Br-adsorbed Ru(0001) (θ = 15.9 Br/nm², initially adsorbate-free surface), reaction HBr(g) → Br(surface) + 1/2 H2(g), lateral cell area of 0.76 nm² | rev-vdW-DF2//r²SCAN+rVV10 (remark: r2SCAN+rVV10 missed its lab check; a rebuilt layer, which a real surface needn't reach) | avg. reaction energy, zero to current coverage: -0.64 eV